Simulation summary

A (110)-cut slab of AgCu₃ (~8 Å slab cut parallel to the {100} planes of the cubic parent structure) was studied in r2SCAN meta-GGA (remark: doubtful), where its density of states within about 0.2 eV of the Fermi energy equals 0.340 states/eV per atom.
When O3RuSr (Pnma) is measured, the saturation moment per atom is 0.32 μB. O₃RuSr (Imma, No. 74) was studied in r2SCAN meta-GGA, where its magnetic moment per atom equals 0.4 μB/atom.
GaLaO₄Sr(100) (I4mm, No. 107) (thickness t = 7.7 Å) was studied in r2SCAN meta-GGA, where its calculated lowest direct bandgap equals 3.327 eV.
Sc6AsS5 (C2/m) was studied in BEEF-vdW (remark: doubtful: it includes the strain energy of another functional's geometry), where its E_f equals -1.8 eV per atom.
A neutral interstitial oxygen atom in AgF₆PtRb (P312, No. 149) (27-atom simulation cell) was studied in DFT (PBEsol), where its maximum host-atom displacement equals 1.708 Å.
Hafnium at the palladium position in CsCl-type AlPd (sublattice concentration 1/16) was studied in MS-PBEl, where its density of states within about 0.4 eV of the Fermi energy equals 0.423 states/eV per atom.
A neutral vacancy on the chromium sublattice in CoCrFeO₄ (Imma, No. 74) (28-atom cell, chemical potentials of the pure elements) was studied in DFT (PBEsol) (remark: not the ground state; doubtful), where its formation enthalpy equals 2.7 eV.
L12 Pd₃Y(111) (Pm3̄m, No. 221) (thickness t = 4.7 Å) was studied in MS1, where its work function equals 3.9 eV.
Nitrogen at the oxygen position in In₂O₄Sr (Fd3̄m, No. 227) (sublattice concentration 1/16) was studied in r2SCAN meta-GGA, where its net spin magnetisation per cell equals 1 μ_B and its maximum site-projected spin moment equals 0.747 μ_B.
Magnesium at the lithium position in layered LiO₂Rh (sublattice concentration 1/13) was studied in HSE06 hybrid DFT (remark: doubtful: it includes the strain energy of another functional's geometry), where its substitution energy E_sub equals 0.9 eV.
Within HSE06 hybrid DFT, C₂N₄Si (Pn3̄m, No. 224) is found to have a calculated largest energy gap near the Fermi level of 5.386 eV and a calculated energy of the lowest unoccupied state relative to the highest occupied state of 5.386 eV.
Al₃Cu₂Hf₂NiSc(010) (Amm2, No. 38) (thickness t = 16.7 Å) was studied in DFT (PBEsol), where its density of states within about 0.2 eV of the Fermi energy equals 0.736 states/eV per atom.
Within r2SCAN meta-GGA, Hf5NbIn2 (I4/mmm) is found to have a calculated bandgap energy of 0.0 eV.
Sc₈Se₅Te₃ (Imm2, No. 44) was studied in DFT (PBEsol), where its E_f equals -1.5 eV per atom.
Ag₂BiIn₅Ni₂(112̄0) (P3m1, No. 156) (thickness t = 9.0 Å) was studied in HISS, where its work function equals 4.1 eV.
Within DFT-LDA, Al₃MgRu₂(110) (P4/mmm, No. 123) (thickness t = 8.7 Å) is found to have a work function of 4.6 eV.
Within N12, Cs₂H₆Si (Fm3̄m, No. 225) is found to have a hole effective mass (harmonic mean over directions) of 1.962 mₑ.
P substituting for S (site 2 of 2) in SeS (P212121) (1 in 16) was studied in TM, where its calculated largest energy gap near the Fermi level equals 0.847 eV and its calculated energy of the lowest unoccupied state relative to the highest occupied state equals 0.308 eV.
Within DFT (PBEsol), BiCsNaTl (R3m, No. 160) (remark: doubtful: the gap is so narrow that the bands may be inverted) is found to have an electron effective mass of 0.28 mₑ.
Au₂KTe₂Tl (P3̄m1, No. 164) was studied in r2SCAN meta-GGA, where its E_f equals -0.5 eV per atom.
Within DFT (PBEsol), a neutral Ni-on-Co antisite in CoNi4Cu3 (P2/m) (32-atom cell) is found to have a density of states within about 0.4 eV of the Fermi energy of 1.264 states/eV per atom, a spin polarisation in the vicinity of the Fermi level of -44.78 %, a net spin magnetisation per cell of 11.6 μ_B and a maximum site-projected spin moment of 1.754 μ_B.
Selenium at the oxygen position (4-fold site) in orthorhombic LaO₃Ti (Pnma, No. 62) (sublattice concentration 1/24) was studied in DFT (PBEsol), where its density of states within about 0.4 eV of the Fermi energy equals 0.464 states/eV per atom.
HfRhScZn(110) (P4mm, No. 99) (thickness t = 6.9 Å) was studied in DFT (PBEsol), where its work function equals 4.0 eV.
Within DFT (PBEsol), FeNi₂Pt (Pm, No. 6) is found to have an E_f of -0.1 eV per atom.
Within r²SCAN+rVV10, indium at the gold position in A15 AuTa₃ (Pm3̄n, No. 223) (sublattice concentration 1/8) is found to have a density of states within about 0.4 eV of the Fermi energy of 1.018 states/eV per atom.
Within DFT (PBEsol), GePt₂Y (P6₃/mmc, No. 194) is found to have a calculated bandgap energy of 0.0 eV.
Within rVV10, a two-dimensional (2D) nanosheet of CdISb (P2₁/m, No. 11) (1 monolayer) (remark: doubtful: the gap is so narrow that the bands may be inverted) is found to have a hole effective mass (harmonic mean over directions) of 0.165 mₑ.
Within DFT (PBEsol), CaO₅V₂ (Cmcm, No. 63) (remark: doubtful) is found to have an electron effective mass of 2.69 mₑ.
B₂NP (Pmn2₁, No. 31) was studied in MS0 (remark: doubtful: it includes the strain energy of another functional's geometry), where its E_f equals -0.4 eV per atom.
Within HSE06 hybrid DFT, BaS₃Sn (Pnma, No. 62) is found to have a calculated lowest direct bandgap of 2.000 eV.
GaNiZr₄ (I422, No. 97) was studied in MACE-MPA-0 (machine-learned potential), where its polycrystalline shear modulus in the Voigt-Reuss-Hill approximation equals 31.98 GPa, its Hill Young's modulus EH equals 86.82 GPa, its elastic stiffness constant C11 equals 139.2 GPa, its elastic stiffness constant C12 equals 97.73 GPa, its elastic stiffness constant C13 equals 77.00 GPa and its elastic stiffness constant C33 equals 133.9 GPa.
Within HSE12s, silver at the copper position in CuIn₇La₂ (P4mm, No. 99) (sublattice concentration 1/4) is found to have a density of states within about 0.4 eV of the Fermi energy of 0.324 states/eV per atom.